{"compound": "Tm3Ga2Ge3", "space_group": "Cmcm, no. 63", "method": "a learned potential, at 300 K with vibrations, on a structure that the potential relaxed and DFT didn't", "MLIP atomic volume at 300 K with phonon contributions [Å3/atom]": 19.96}
{"compound": "Pd2PtTl2In", "space_group": "Cmmm, no. 65", "method": "r²SCAN", "magnetic moment per atom [μ_B/atom]": 0.0}
{"compound": "Li2NiO3", "space_group": "C2/m, no. 12", "method": "r²SCAN", "density ρ [g/cm³]": 4.24, "energy relative to the most stable decomposition products [meV per atom]": -81, "atomization energy per atom [eV atom⁻¹]": 4.39}
{"compound": "KLi2ThP2", "space_group": "P-3m1", "method": "r2SCAN+rVV10", "magnetic moment per atom [μ_B/atom]": 0.0}
{"compound": "half-Heusler HfIrSb", "method": "r²SCAN", "calculated band gap [eV]": 1.4}
{"compound": "Ca3Zn3Te2O12", "space_group": "Ia-3d", "system": "temperature: 300", "method": "r²SCAN", "relative weight of four-phonon processes in the scattering of heat-conducting phonons at 300 K (r2SCAN Boltzmann transport) [%]": 4}
{"compound": "Na2Sr2O3", "space_group": "R-3m, no. 166", "system": "start: r²SCAN", "method": "G0W0@r2SCAN", "minimum direct gap from r²SCAN-based G₀W₀ [eV]": 5.41, "minimum direct gap minus fundamental gap from G0W0 on top of r2SCAN [eV]": 0.00}
{"compound": "KTlWO4", "space_group": "P212121, no. 19", "method": "r2SCAN+rVV10", "maximum n⁷p²/(ρv) for Brillouin scattering [10⁻⁹ m² s/kg]": 403.1, "mean refractive index change per unit pressure [10⁻³ per GPa]": 26.07, "maximum stress-optic coefficient [per TPa]": 20.27, "highest AO figure of merit for longitudinal acoustic waves [10⁻¹⁵ s³/kg]": 38.8}